BEEF-vdW on rescaled rev-vdW-DF2 geometries run on one ruthenium atom incorporated substitutionally on the silicon sublattice of TiSi2 (C54 phase) 0.5 Å below the Si/Ti-terminated (131) surface, shortest axis a, longest axis c, ruthenium relaxes out of the lattice site (remark: the same calculation in rev-vdW-DF2 missed its lab check on pure metals; a host atom moved far off its site) finished: Ru_Si defect formation energy with chemical potentials from solid Ru and solid Si = 0.37 eV, impurity segregation energy, E(this site) − E(same site type 4.6 Å deep) = -1.01 eV